| Formula | Case | Theory | Remark | Distance between the attacked Si and the Br of the molecule [Å] |
|---|---|---|---|---|
| non-crystalline SiCN hydrogenated to 21 at.% H (cell formula Si₄₆N₃₂C₂₆H₂₈) | reaction Si-H + HBr → Si-Br + H2 of one molecule with one Si-H bond, at one 1.49 Å bond picked for a low transition state, with the attacked Si bonded to H at 1.49, N at 1.77, C at 2.01 and C at 2.08 Å, and the leaving H to 1 Si, in the product | r2SCAN+rVV10 | the glass is a bond-switching model; the molecule splits at another bond first | 2.30 |